compound & space group & case & method & result \\
\hline
FeB-type HfSi & - & (010) face, 3.8 Å film & GGA-PBEsol & mean nearest-neighbour distance 2.568 Å; film thickness t from the outermost nuclear positions 2.154 Å; shortest interatomic distance 2.444 Å \\
MoReSe3S & - & two-dimensional structure & GGA-PBEsol & mean nearest-neighbour distance 2.455 Å; separation of the outermost nuclei along the surface normal 3.599 Å; cell length a 6.320 Å; unit-cell parameter b 11.15 Å; mean separation ⟨d⟩ between sulfur and its 3 closest neighbors 2.406 Å; mean separation ⟨d⟩ between selenium and its 3 closest neighbors 2.523 Å \\
B2 NiAl & Pm-3m & (110) surface, 6.1 Å film & GGA-PBEsol & mean nearest-neighbour distance 2.436 Å; film thickness t from the outermost nuclear positions 4.201 Å; shortest interatomic distance 2.387 Å \\
LaAgO2 & R-3m & (11-20) face, 7.7 Å film & GGA-PBE & mean nearest-neighbour distance 2.110 Å; film thickness t from the outermost nuclear positions 5.417 Å; shortest interatomic distance 2.031 Å \\
PdNiGeSi & Pmn21 & (100) surface, 8.4 Å film & GGA-PBE & mean nearest-neighbour distance 2.352 Å; film thickness t from the outermost nuclear positions 6.827 Å; shortest interatomic distance 2.221 Å \\
Li4NiPdAs4 & C2/m & (100) surface, 12.6 Å film & GGA-PBEsol & mean nearest-neighbour distance 2.513 Å; film thickness t from the outermost nuclear positions 10.80 Å; shortest interatomic distance 2.371 Å \\
HfPt2SSe5 & Cm & sheet, 1 layer & PBE+D3(BJ) & mean nearest-neighbour distance 2.510 Å; separation of the outermost nuclei along the surface normal 3.240 Å; cell length a 3.688 Å; unit-cell parameter b 18.39 Å \\
ordered W0.6Mo0.4 & C2/m & (001) face, 14.9 Å film & GGA-PBEsol & mean nearest-neighbour distance 2.663 Å; film thickness t from the outermost nuclear positions 13.55 Å; shortest interatomic distance 2.584 Å \\
BAs & P-6m2 & two-dimensional structure, 2 layers & rev-vdW-DF2 & mean nearest-neighbour distance 1.956 Å; separation of the outermost nuclei along the surface normal 3.748 Å; average layer-to-layer distance 3.694 Å \\
rocksalt HfC & - & (110) face, 9.9 Å film & GGA-PBE & mean nearest-neighbour distance 2.229 Å; film thickness t from the outermost nuclear positions 8.072 Å; shortest interatomic distance 2.175 Å \\
AuGaAl & F-43m & (110) face, 6.5 Å film & GGA-PBE & mean nearest-neighbour distance 2.649 Å; film thickness t from the outermost nuclear positions 4.751 Å; shortest interatomic distance 2.625 Å \\
ordered Sb2Se1.5Te1.5 & P-1 & (110) face, 10.5 Å film & GGA-PBEsol & mean nearest-neighbour distance 2.791 Å; shortest interatomic distance 2.623 Å \\
C40 TaGe2 & - & (0001) face, 11.2 Å film & GGA-PBEsol & mean nearest-neighbour distance 2.605 Å; film thickness t from the outermost nuclear positions 9.373 Å; shortest interatomic distance 2.552 Å \\
ordered AlAs0.25Sb0.75 & Cm & (010) face, 8.6 Å film & GGA-PBEsol & mean nearest-neighbour distance 2.557 Å; film thickness t from the outermost nuclear positions 7.228 Å; shortest interatomic distance 2.441 Å \\
B33 ZrNi & Cmcm & (010) face, 15.0 Å film & GGA-PBE & mean nearest-neighbour distance 2.644 Å; film thickness t from the outermost nuclear positions 12.64 Å; shortest interatomic distance 2.600 Å \\
ordered PtGe0.5Si0.5 & P2_1/c & (001) face, 7.3 Å film & GGA-PBEsol & mean nearest-neighbour distance 2.397 Å; film thickness t from the outermost nuclear positions 5.825 Å; shortest interatomic distance 2.343 Å \\
fcc Ni & - & (001) face, 5.3 Å film & GGA-PBE & mean nearest-neighbour distance 2.450 Å; film thickness t from the outermost nuclear positions 3.410 Å; shortest interatomic distance 2.450 Å \\
ZnSe & - & film, in (10-10) orientation,, about 10 Å thick, with S for the outermost Se & GGA-PBEsol & mean nearest-neighbour distance 2.334 Å; separation of the outermost nuclei along the surface normal 8.006 Å; shortest interatomic distance between a substituted site and the remainder of the film 2.208 Å \\
12R-PbI2 & - & two-dimensional structure, 3 layers & PBE+D3(BJ) & mean nearest-neighbour distance 3.239 Å; separation of the outermost nuclei along the surface normal 17.88 Å; average layer-to-layer distance 7.031 Å \\
CoFe & - & film, in (001) orientation,, about 8 Å thick ({110} on the underlying cubic axes), with Ru for the outermost Fe & GGA-PBEsol & mean nearest-neighbour distance 2.386 Å; separation of the outermost nuclei along the surface normal 6.322 Å; shortest interatomic distance between a substituted site and the remainder of the film 2.435 Å \\
PtNiAl3 & P3m1 & (11-20) face, 4.1 Å film & GGA-PBE & mean nearest-neighbour distance 2.494 Å; film thickness t from the outermost nuclear positions 2.179 Å; shortest interatomic distance 2.478 Å \\
TiSi & Cmmm & (010) face, 8.1 Å film & LDA & mean nearest-neighbour distance 2.601 Å; film thickness t from the outermost nuclear positions 6.082 Å; shortest interatomic distance 2.600 Å \\
strontianite (SrCO3) & Pnma & (001) surface, 17.0 Å film & GGA-PBE & mean nearest-neighbour distance 1.549 Å; film thickness t from the outermost nuclear positions 15.54 Å; shortest interatomic distance 1.283 Å \\
In4GaAs2Sb3 & R3m & (11-20) face, 9.0 Å film & GGA-PBE & mean nearest-neighbour distance 2.697 Å; film thickness t from the outermost nuclear positions 7.821 Å; shortest interatomic distance 2.502 Å \\
InNbP2Br2 & Pm & sheet, 1 layer & PBE+D3(BJ) & mean nearest-neighbour distance 2.533 Å; separation of the outermost nuclei along the surface normal 3.231 Å; cell length a 3.677 Å; unit-cell parameter b 6.713 Å \\
α-Ti & - & (0001) face, 4.6 Å film & GGA-PBE & mean nearest-neighbour distance 2.661 Å; film thickness t from the outermost nuclear positions 2.052 Å; shortest interatomic distance 2.661 Å \\
ScVGe4 & F222 & (110) face, 8.7 Å film & GGA-PBEsol & mean nearest-neighbour distance 2.548 Å; film thickness t from the outermost nuclear positions 7.843 Å; shortest interatomic distance 2.480 Å \\
InGa2P2As & Cm & (010) face, 4.0 Å film & r²SCAN & mean nearest-neighbour distance 2.347 Å; film thickness t from the outermost nuclear positions 2.700 Å; shortest interatomic distance 2.282 Å \\
orthorhombic IrSi & - & (001) face, 6.3 Å film & GGA-PBEsol & mean nearest-neighbour distance 2.371 Å; film thickness t from the outermost nuclear positions 5.223 Å; shortest interatomic distance 2.362 Å \\
NiCuAl2 & P4/mmm & (110) surface, 6.1 Å film & GGA-PBEsol & mean nearest-neighbour distance 2.468 Å; film thickness t from the outermost nuclear positions 4.237 Å; shortest interatomic distance 2.386 Å \\
ordered InAs0.5Sb0.5 & P3m1 & (11-20) face, 8.9 Å film & GGA-PBEsol & mean nearest-neighbour distance 2.666 Å; film thickness t from the outermost nuclear positions 7.598 Å; shortest interatomic distance 2.600 Å \\
ordered Ta0.5Nb0.5C & R-3m & (11-20) face, 7.8 Å film & LDA & mean nearest-neighbour distance 2.123 Å; film thickness t from the outermost nuclear positions 6.237 Å; shortest interatomic distance 2.057 Å \\